r²SCAN shifted to the HSE06 gap predicts that Cu3ScS3 (space group R-3) has a theoretical onset–gap separation (E_onset − E_gap) of 0.33 eV, a photon energy at which the direct absorption coefficient reaches 10 μm⁻¹ of 2.57 eV, an α_direct at λ = 589 nm of 0.00 per μm and an ideal solar cell efficiency η (thickness L = 0.5 μm, direct absorption) of 14.0 %.